First-principles data

a single Al adatom on Cu(111) under 3% of biaxial tension
functional: transition-state theory on PBEsol with r2SCAN+rVV10's prefactor
remark: not checked against measurements; only a scale, as the barrier is under 3 kT
single-path hopping rate in the most favorable direction at 25 °C: 5.3e+11 s⁻¹
single-path hopping rate in the most favorable direction at 100 °C: 7.3e+11 s⁻¹
single-path hopping rate in the most favorable direction at 250 °C: 1e+12 s⁻¹
single-path hopping rate in the most favorable direction at 400 °C: 1.3e+12 s⁻¹

lone Ni adatom on 3% biaxially compressed Pt(111)
functional: transition-state theory on RPBE with r2SCAN+rVV10's prefactor
remark: not checked against measurements
single-path hopping rate in the most favorable direction at 25 °C: 1.5e+09 s⁻¹
single-path hopping rate in the most favorable direction at 100 °C: 6.8e+09 s⁻¹
single-path hopping rate in the most favorable direction at 250 °C: 3.9e+10 s⁻¹
single-path hopping rate in the most favorable direction at 400 °C: 1e+11 s⁻¹

lone Al adatom on 3% biaxially compressed Ir(111)
functional: transition-state theory on RPBE with r2SCAN+rVV10's prefactor
remark: not checked against measurements
single-path hopping rate in the most favorable direction at 25 °C: 1.1e+10 s⁻¹
single-path hopping rate in the most favorable direction at 100 °C: 3.5e+10 s⁻¹
single-path hopping rate in the most favorable direction at 250 °C: 1.4e+11 s⁻¹

a single Ti adatom on Ru(0001) under 3% of biaxial compression
functional: transition-state theory on PBEsol with r2SCAN+rVV10's prefactor
remark: not checked against measurements
single-path hopping rate in the most favorable direction at 25 °C: 2.7e+06 s⁻¹
single-path hopping rate in the most favorable direction at 100 °C: 4.6e+07 s⁻¹
single-path hopping rate in the most favorable direction at 250 °C: 1.1e+09 s⁻¹
single-path hopping rate in the most favorable direction at 400 °C: 6.8e+09 s⁻¹

isolated Zn adatom on the bare MgO(100) surface
functional: transition-state theory on r2SCAN+rVV10
remark: this method missed its lab check on barriers; the prefactor is assumed, and may be tenfold off; only a scale, as the barrier is under 3 kT
single-path hopping rate in the most favorable direction at 25 °C: 5.8e+11 s⁻¹
single-path hopping rate in the most favorable direction at 100 °C: 1.2e+12 s⁻¹
single-path hopping rate in the most favorable direction at 250 °C: 2.8e+12 s⁻¹
single-path hopping rate in the most favorable direction at 400 °C: 4.9e+12 s⁻¹

a single Co adatom on Al(111) with Mg in a quarter of its top layer
functional: transition-state theory on RPBE with r2SCAN+rVV10's prefactor
remark: not checked against measurements; the adatom is metastable, as it's lower once it enters or rearranges the surface; functionals disagree on its spin; the added element's arrangement is assumed
single-path hopping rate in the most favorable direction at 25 °C: 0.0015 s⁻¹
single-path hopping rate in the most favorable direction at 100 °C: 1.9 s⁻¹
single-path hopping rate in the most favorable direction at 250 °C: 6700 s⁻¹
single-path hopping rate in the most favorable direction at 400 °C: 620000 s⁻¹